Computed values

## HfZrSi2O8 in I-4m2
r2SCAN meta-GGA results
remark: signs depend on the cell's orientation
SHG tensor component d31: -0.05 pm/V